Calculated properties

a bilayer of BiTeCl (Cl-Bi-Te from the bottom) on BiTeCl (Te-Bi-Cl from the bottom) in AbC BcA stacking, sites lettered from the bottom, anions in capitals; LDA (remark: not checked against measurements); stacking energy relative to AbC AbC -14.90 meV per unit cell; van der Waals gap (distance between facing atomic planes) 2.504 angstrom; interlayer shear mode frequency in the rigid-layer approximation 17.1 cm-1; ω_LBM (rigid layers) 25.0 cm-1